| compound | case | theory | remark | result |
|---|---|---|---|---|
| H-decorated O vacancy near the interface of amorphous Al2O3 on amorphous InGaZn4O7 | 1.0 Å into the amorphous InGaZn4O7 from interface 1 | HSE06 | one site in one model; a lower structure may be missing; the passivant doesn't stay bonded at the defect; includes a wider rearrangement of the stack; its depth differs with its charge; not checked against measurements | DFT reaction energy of passivation against H2 molecules, EF at mid-gap in amorphous InGaZn4O7 (negative values exothermic) -1.20 eV |
| an O vacancy with added 2 H near the interface of amorphous HfO2 on amorphous In3GaZn2O8 | 6.4 Å into the amorphous In3GaZn2O8 from interface 1 | r2SCAN | one site in one model; a lower structure may be missing; the passivant doesn't stay bonded at the defect; not checked against measurements | DFT reaction energy of passivation against H2 molecules, EF at mid-gap in amorphous In3GaZn2O8 (negative values exothermic) -2.06 eV |
| defect complex of W_Ga and H near the interface of amorphous HfO2 on amorphous InGa3Zn2O8 | 1.5 Å into the amorphous InGa3Zn2O8 from interface 1 | r2SCAN | one site in one model; includes a wider rearrangement of the stack; not checked against measurements | DFT reaction energy of passivation against H2 molecules, EF at mid-gap in amorphous InGa3Zn2O8 (negative values exothermic) -2.59 eV |
| defect complex of Al_Zn and H near the interface of amorphous HfO2 on amorphous InGaZn4O7 | 6.8 Å into the amorphous InGaZn4O7 from interface 1 | HSE06 | one site in one model; not checked against measurements | DFT reaction energy of passivation against H2 molecules, EF at mid-gap in amorphous InGaZn4O7 (negative values exothermic) -1.21 eV |
| missing gallium atom with added H near the interface of amorphous SiO2 on amorphous InGaZnO4 | 2.6 Å into the amorphous InGaZnO4 from interface 1 | HISS | one site in one model; includes a wider rearrangement of the stack; not checked against measurements | DFT reaction energy of passivation against H2 molecules, EF at mid-gap in amorphous InGaZnO4 (negative values exothermic) -2.45 eV |
| H-decorated O vacancy near the interface of amorphous Al2O3 on amorphous InGaZnO4 | 1.5 Å into the amorphous InGaZnO4 from interface 1 | HSE06 | one site in one model; a nearby site is lower; a lower state of another sort isn't counted; a lower structure may be missing; the passivant doesn't stay bonded at the defect; not checked against measurements | DFT reaction energy of passivation against H2 molecules, EF at mid-gap in amorphous InGaZnO4 (negative values exothermic) -2.05 eV |
| •Si≡C3 center with H added close to the SiO2/4H-SiC{0001} interface of model 2 | 0.8 Å into the 4H-SiC from interface 1, the Si face, (0001), of 4H-SiC against SiO2 | HSE06 | one site in one model; a lower structure may be missing; this method missed its lab check | energy change on passivation with the atomic chemical potential set by H2 molecules and the Fermi level at the center of the 4H-SiC bandgap (negative if energy is released) -1.27 eV |
| O dangling bond (backed by one Si) with added H near the interface of SiO2 on Si(001) (model 4) | 7.4 Å into the amorphous SiO2 from interface 1 | HISS | one site in one model; a lower structure may be missing; the same calculation in HSE06 missed its lab check | defect passivation energy with chemical potentials set by H2 molecules (Fermi energy at Si midgap, negative if exothermic) -2.90 eV |
| H-decorated O vacancy near the interface of amorphous Al2O3 on amorphous InGa3Zn2O8 | 4.9 Å into the amorphous InGa3Zn2O8 from interface 1 | HSE06 | one site in one model; a lower structure may be missing; the passivant doesn't stay bonded at the defect; includes a wider rearrangement of the stack; its depth differs with its charge; not checked against measurements | DFT reaction energy of passivation against H2 molecules, EF at mid-gap in amorphous InGa3Zn2O8 (negative values exothermic) -1.92 eV |
| an O vacancy with added 2 H near the interface of monoclinic HfO2(001) on amorphous SiO2 | 1.5 Å into the monoclinic HfO2 from interface 1 | HISS | one site in one model; not checked against measurements | passivation reaction energy (negative if exothermic) exchanging atoms with H2 molecules (Fermi level at mid-gap of monoclinic HfO2) -1.80 eV |
| H-decorated O vacancy near the interface of amorphous Al2O3 on amorphous In3GaZn2O8 | 0.4 Å into the amorphous Al2O3 from interface 2 | HSE06 | one site in one model; a nearby site is lower; a lower state of another sort isn't counted; includes a wider rearrangement of the stack; a lower structure may be missing; the passivant doesn't stay bonded at the defect; its depth differs with its charge; not checked against measurements | DFT reaction energy of passivation against H2 molecules, EF at mid-gap in amorphous In3GaZn2O8 (negative values exothermic) -1.11 eV |
| W on In's site with added H near the interface of amorphous Al2O3 on bixbyite In2O3(001) | 6.6 Å into the bixbyite In2O3 from interface 1 | r2SCAN | one site in one model; the passivant doesn't stay bonded at the defect; an unsure charge correction; not checked against measurements | ΔE_pass (vs. molecular H2, EF at bixbyite In2O3 midgap, negative if exothermic) -0.87 eV |